Q: What does rev-vdW-DF2 give for an ordered monolayer of the phosphonic acid C6H7O3P (R-PO(OH)2 → RPO3H* + H*, R = phenyl, H* on a surface anion) on bare AlN(10-10) (3.24 molecules per nm², 1 per cell) (remark: this kind of calculation missed its lab check; such tilts were far too large; protons moved, so the layer isn't quite the equation's product)?
A: The tilt angle of the tails relative to the surface normal is 27 °.

Task: estimate the r2SCAN ΔSCF on r2SCAN+rVV10 geometries result for an N atom (bonded to 2 C and Hf; one of 3 alike) of intact adsorbed Hf(NEtMe)4 on fluorinated m-HfO₂(1̄11) slab with 18.3 F atoms per nm² of surface (coverage = 0.76/nm2) (remark: its lab check passed, but had no case like this; the surface is metastable, as it has a lower form; a bond of the surface opens).
Answer: binding energy Eb of the nitrogen 1s level with respect to the vacuum level of the surface without adsorbates (calibrated to one measured line) 403.71 eV

Task: estimate the r2SCAN+rVV10 + harmonic transition-state theory on rescaled rev-vdW-DF2 geometries and vibrations result for inward diffusion of nitrogen at the Si-terminated (021) surface of C49 TiSi₂ (axes a < c < b, 1.2 N atoms/nm², from its most stable site on the surface to that up to 2.37 Å deep) (remark: not checked against measurements; the real surface would probably be partly covered by its own adatoms).
Answer: log₁₀(k/s⁻¹) at 200 °C -14.9, log₁₀(k/s⁻¹) at 300 °C -10.0 and log₁₀(k/s⁻¹) at 400 °C -6.6

Q: What does binary-encounter-Bethe (BEB) theory on G0W0 levels//ωB97X-D3(BJ) give for gaseous Ni(CO)2(NMe3) (name: dicarbonyl(trimethylamine)nickel) (remark: not checked against measurements)?
A: The peak total electron-impact ionisation cross-section is 22.4 Å² and the electron ionization (EI) cross-section peak energy is 89 eV.

Q: What does r2SCAN+rVV10 give for the polar Pca2₁ phase of HfO₂ with 6.25 cat.% Sr and 6.25 cat.% Mo (zero stress, single Hf₂₈Sr₂Mo₂O₆₄ SQS, single domain, axis 1 ∥ long axis, axis 3 ∥ P (fluorite reference)) (remark: not checked against measurements)?
A: The piezoelectric strain coefficient d33,f of a laterally clamped film, along c is -5.11 pm/V.

Task: estimate the RPBE ΔSCF on r2SCAN+rVV10 geometries result for a Cl atom (bonded to Si, and to Ir of the surface) of intact adsorbed SiCl2 on bare Ir(111) (coverage 0.98 per nm²) (remark: not checked against measurements; at best metastable, as a reacted form is lower).
Answer: ΔBE(Cl 2p3/2) vs. Cl bonded to Si in SiCl₂(g) (adsorbate-free surface work function Φ added) -1.92 eV

Task: estimate the HSE06 on r2SCAN+rVV10 geometries result for polar orthorhombic (Pca21) HfO2 with Cr on 12.5% of the cation sites and compensating vacancies on 3.12% of the O sites (stress-free, one quasi-random Hf28Cr4O62 cell, uniform polarization reversal with oxygen crossing the cation planes, through Pbcm) (remark: not checked against measurements; includes an atom's hop to another site).
Answer: ferroelectric switching energy barrier 183.5 meV per formula unit

Q: What does r2SCAN give for a Ga atom (bonded to 4 O; 3.61 Å from the defect) at an O vacancy holding one H (charge -1; as H on metal; the missing O was bonded to 3 Ga; nearest metals Ga at 1.9 Å, Ga at 2.1 Å, Ga at 2.4 Å, Ga at 2.7 Å and Ga at 3.4 Å) in amorphous In-Ga-O with In:Ga = 1:2 (remark: not checked against measurements; a learned potential made the glass; it may ionize in a larger cell; metals trap two of the electrons, and in HSE06 such forms are almost never as stable as charge +1; without the cell's charged background, about 0.2 eV higher per unit of positive charge; with the core hole its sign may differ)?
A: The initial-state Ga 1s binding energy relative to the average for gallium in the defect-free film is -0.01 eV and the initial-state Ga 1s core-level binding energy shift relative to the same atom in the defect-free structure is -0.16 eV.